Calculated properties

formula	symmetry	case	method	remark	avg. dopant–NN distance (18 neighbors) [Å]
yttrium tetraboride	P4/mbm, #127	Bi_Y, sublattice concentration 1/8	GGA-PBEsol	doubtful: the result may have an error that comes from the set-up or the analysis	2.920